Computed values

When the (40-43) TB in WC (WC type) is calculated with DFT (PBEsol) (remark: not checked against measurements), the work of separation (W_sep) is 4.74 J m-2. When the reaction N-H* + Hf(NO3)4 → N-Hf(NO3)3* + HNO3 at a full inhibitor layer of acetic acid (bound by AcOH + NH2* → C2H3O2* + NH3; 4.3 per nm²), less one molecule per cell, on a-Si3N4 surface bearing 4.3 NH2 groups and 4.3 NH groups per nm² (in-plane cell area 1.16 nm², pressure of the gas 10 Pa) is calculated with transition-state theory on ωB97M-V//r2SCAN+rVV10 (remark: not checked against measurements; its edge-sharing tetrahedra may be unusually reactive; one patch of a glass that a learned potential made; the slab has a lower form; with estimated vibrations), the Arrhenius activation energy for reaction from the adsorbed state (250 °C) is 1.43 eV, the decadic logarithm of the rate coefficient in s⁻¹ for reaction out of the adsorbed state at 250 °C is -0.7, the log10 k_r (reverse reaction, k_r in s⁻¹) at 250 °C is 5.0, the Arrhenius desorption energy E_des of the gaseous product, T = 250 °C is 0.57 eV, the decadic logarithm of the rate constant for release of the gaseous product from the surface in s⁻¹ at 250 °C is 11.4 and the log10 of the reactive sticking probability at 250 °C is -5.8. When tricarbonyl(2,3-dimethylbutadiene)ruthenium adsorbed on a full inhibitor layer of butanethiol (bound by BuSH → C4H9S* + ½ H2; 6.1 per nm²), less one molecule per cell, on clean copper (111) surface (1.48 nm² surface unit cell) is calculated with transition-state theory on r2SCAN+rVV10 (remark: not checked against measurements; with estimated vibrations), the log10 of the molecular desorption rate constant in s⁻¹ at 150 °C is 12.5. When the CsCl-type RhAl(110) / C11b WSi2(110) junction (listed from the bottom up, matched at 11:8 surface cells, strained by up to 2.1%, each crystal's close-packed rows turned from the last one's by 13°) is calculated with PBEsol + Landauer transport (remark: the same calculation in r2SCAN missed its lab check on sharp joins of pure metals; an idealized interface; sensitive to the cell, as the crystal has few channels), the Sharvin-corrected specific resistance is 14.8 fΩ m², the ⟨R⟩ for electrons incident from the bottom RhAl is 88.1 %, the mean reflection probability, electrons incident from upper WSi2 is 62.1 % and the G/A (Landauer) is 0.05073 ×10¹⁵ S/m². We ran CCSD(T)//ωB97X-D3(BJ) on the gas-phase ion-pair formation e⁻ + SiI2 → SiI⁺ + I⁻ + e⁻ (remark: not checked against measurements) and found that its thermodynamic threshold energy at 0 K is 6.99 eV. We ran optB88-vdW//rev-vdW-DF2 on the elementary step *SiH2N(C(CH3)(NCH(CH3)2))(CH(CH3)2) → *SiH2 + *iPr-amd on the Si termination of CoSi2(111) (iPr-amd: N,N'-diisopropylacetamidinate) (remark: not checked against measurements) and found that its ΔE of reaction with adsorbates at infinite separation is 0.18 eV. When the SiFClBr + Br⁻ channel of DEA to gaseous SiFClBr2 is calculated with B2GP-PLYP-D3(BJ)//ωB97X-D3(BJ) (remark: not checked against measurements), the thermodynamic threshold energy at 0 K is 0.69 eV. When transition state 1 in the aqueous-phase Zr–O scission of the ZrO2 model cluster Zr(OH)3-OZr(OH)3 by H2SO4 (3 further explicit waters, etchant at 1 mol/L, its parts already together, a path on which the metal first binds the new group; at this point: Zr-O forms) is calculated with B3LYP-D4/C-PCM, the d(Zr–O) for the bond to the leaving group is 2.131 Å, the imag. freq. (abs. value) is 75 cm⁻¹, the length of the partially formed Zr-O bond is 2.953 Å and the forming bond–leaving group bond angle is 70 deg. When HCOOH* → CHOH* + O* on Mo(110) precovered with 6.2 O/nm² (1.12 nm² surface supercell) is calculated with rev-vdW-DF2 (remark: not checked against measurements; the layer rearranges into a higher form than its reference, and a lower one may exist), the ΔE of reaction with adsorbates at infinite separation is -1.07 eV. When a Fe-for-C substitution in 4H-SiC (lattice site of multiplicity 2 and Wyckoff letter a, bonded to 4 Si, bond lengths averaging 1.89 Å) is calculated with r2SCAN with HSE06 band edges (remark: this method missed its lab check), the highest stable defect charge state is 3 e. We ran HSE06 hybrid DFT on amorphous Ga2O3 with one added water molecule (intact or forming two hydroxyl groups) (at a site beside a void where it rests at charge 0 as a whole molecule, with O bonded to Ga at 2.20 Å) (remark: a learned potential made the glass; not checked against measurements, and a related check on crystals missed; one site in one model) and found that its E_2OH − E_molecule is 0.14 eV. When the VO + Br⁺ + 2e⁻ channel in the electron ionization of gas-phase VOBr is calculated with r2SCAN-D4//ωB97X-D3(BJ) (remark: not checked against measurements), the thermodynamic threshold energy at 0 K is 15.49 eV. We ran harmonic transition-state theory on RPBE//rev-vdW-DF2 on the decomposition of chemisorbed or physisorbed AlClI3 to surface-bound AlI3 and Cl on Al/Ni-terminated NiAl(110) (remark: no saddle was found on the path) and found that its base-10 logarithm of the per-site reverse rate constant in s⁻¹ at 300 °C and unit coverages is 9.6. When an O vacancy in amorphous InGaZnO4 (cooled at 3 K/ps) (168-atom sample no. 7, Fermi level at the conduction band minimum, against ½O2) is calculated with HSE06 hybrid DFT (remark: a learned potential made the glass; not checked against measurements), the E_form,min + E_mig (long-range), charge +2 is 4.02 eV. When the gas-phase reaction Hf(MeCp)2Me(OMe) → Hf(MeCp)Me(OMe) + MeCp is calculated with CCSD(T)//PBE0-D3(BJ) (remark: not checked against measurements), the enthalpy of bond dissociation at 298 K is 401.8 kJ/mol. When one Ru atom on free-standing monolayer 1H-TaS2 with O in place of one S of the upper face is calculated with r2SCAN+rVV10 on rev-vdW-DF2 geometries (remark: this method missed its lab check; noisy, as this method makes the sheet falsely magnetic), the binding strength at the deepest site, measured from the isolated atom (positive if bound) is 5.91 eV, the energy at the penetration transition state, referenced to the free atom is -2.17 eV, the ΔE_min (ref. adatom on pristine sheet) is -1.48 eV and the energy difference between the penetration transition state and an adatom on the pristine sheet, positive if the transition state is higher is 2.27 eV. We ran r2SCAN-D4//PBE0-D3(BJ) on the gas-phase reaction RuHI2 → RuI + HI (remark: not checked against measurements; spin-orbit coupling is treated only roughly) and found that its reaction enthalpy change, ΔH_rxn (298 K) is 248.4 kJ/mol. When H3P2O7⁻(aq) (singlet, protonated at phosphoryl O ×3; ligand, in any protonation state: pyrophosphate) is calculated with ωB97M-V/SMD//B3LYP-D4 with 12 explicit outer waters (remark: a species often fell apart among outer waters), the mean sum of IAO partial charges on the outer water molecules is -0.02 e. When the oxidative reaction of H2SO5 with the Si–H bond of the silicon model cluster Si(SiH3)3–H in aqueous medium (3 more explicit waters, c(etchant) = 1 mol/L, etchant preassembled, oxidation in one step) is calculated with ωB97M-V/SMD//B3LYP-D4 (remark: this method missed its lab check; probably too high, as this functional overestimates saddles with a long O-O bond), the electronic energy of the transition state relative to the separated reactants (Si-O forms, H-O forms, Si-H breaks, O-O breaks and H transfer) is 95.7 kJ/mol. We ran r2SCAN meta-GGA on SiGe (F-43m) with Al on 1.56% of the Si sites (3.7×10²⁰ cm⁻³) (ordered alloy, periodic array of neutral dopants, at the undoped r2SCAN lattice, no spin-orbit coupling) (remark: not checked against measurements) and found that its number of free holes contributed by each dopant atom is 1. When the gas-phase dissociative electron attachment e⁻ + Ag(Me-amd) → Ag + Me-amd⁻ (Me-amd: N,N'-dimethylacetamidinato) is calculated with PBE0-D3(BJ)//ωB97X-D3(BJ) (remark: not checked against measurements), the thermodynamic threshold energy at 0 K is 0.17 eV. We ran DFT (PBEsol) on randomly placed Si atoms on W sites in W in Im-3m (12.0 per 100 lattice sites) and found that its smallest nearest-neighbour separation between silicon atoms is 2.66 Å, its shortest Si–W distance is 2.60 Å and its smallest nearest-neighbour separation between tungsten atoms is 2.62 Å. We ran RPA+rSE@PBEsol//r2SCAN+rVV10 on amorphous SiO2 bearing 4.1 Si-CH3 per nm², with adsorbed AlCl3 (non-dissociative adsorption, θ = 0.69 nm⁻²) (remark: not checked against measurements; one small patch, and a learned potential made the glass; counts from the monomer, though the vapour can be largely dimers) and found that its adsorption energy, defined as E(adsorbate/surface) − E(surface) − E(free adsorbate) is -1.25 eV. When gaseous SiMeI3⁻ (doublet, anion of: triiodo(methyl)silane) is calculated with ωB97X-D3(BJ), the lowest Hirshfeld spin population on a single I atom is 0.10 and the highest iodine atomic spin population (Hirshfeld) is 0.24.